Simulation summary

| formula | space group | case | method | ionisation energy [eV] |
|---|---|---|---|---|
| Al2CS | R3m | (11-20) surface, 3.4 Å film | HSE06 | 5.29 |
| cubic Cs₂GeCl₆ | Fm-3m | (111) surface, d_slab = 5.9 Å | PBEsol | 6.55 |
| orthorhombic TiSiO₄ | Cmmm | (010) surface, d_slab = 6.2 Å | PBE+U | 7.62 |
| TiS2 | - | sheet | PBE | 5.71 |